Calculated properties

Task: estimate the r2SCAN+rVV10 result for a free-standing (001) film of 6 cation layers cut from tetragonal (P42/nmc) ZrO2 (indexed on a 3.6 × 3.6 × 5.2 Å cell, with 1 H2O taken up on each face per 26 Å² cell) (remark: not checked against measurements; the film left that phase as it relaxed, and what it became depends on the search).
Answer: cation interlayer relaxation Δd_1,2 vs. bulk (counted from the surface inward, top and bottom averaged) 1.3 %, cation interlayer relaxation Δd_2,3 vs. bulk (counted from the surface inward, top and bottom averaged) 1.5 % and cation interlayer relaxation Δd_3,4 vs. bulk (counted from the surface inward, top and bottom averaged) 1.4 %

Q: What does r2SCAN+rVV10 give for a freestanding (111)-oriented film of cubic HfO2 (P-43m, 8 cation layers thick) (clean slab with symmetry constraints) (remark: this method missed its lab check; keeps its phase only while its symmetry is held)?
A: The Δd_1,2/d_bulk (cation layers counted from the higher-vacuum-level face) is -1.7 %, the Δd_2,3/d_bulk (cation layers counted from the higher-vacuum-level face) is 0.0 %, the Δd_3,4/d_bulk (cation layers counted from the higher-vacuum-level face) is -0.1 %, the Δd_4,5/d_bulk (cation layers counted from the higher-vacuum-level face) is -0.1 %, the Δd_5,6/d_bulk (cation layers counted from the higher-vacuum-level face) is -0.1 % and the Δd_6,7/d_bulk (cation layers counted from the higher-vacuum-level face) is 0.0 %.

Task: estimate the r2SCAN+rVV10 result for a free-standing (101) film of 16 cation layers cut from polar orthorhombic (Pca21) Hf0.5Zr0.5O2 (polar axis c, Hf and Zr in alternate planes, bare) (remark: this method missed its lab check; it may have no barrier to the lower form; only metastable).
Answer: Δd_1,2/d_bulk (cation layers counted from the positive-polarization face) -25.9 %, Δd_2,3/d_bulk (cation layers counted from the positive-polarization face) 13.3 %, Δd_3,4/d_bulk (cation layers counted from the positive-polarization face) -5.5 %, Δd_4,5/d_bulk (cation layers counted from the positive-polarization face) 1.7 %, Δd_5,6/d_bulk (cation layers counted from the positive-polarization face) 0.8 % and Δd_6,7/d_bulk (cation layers counted from the positive-polarization face) 0.8 %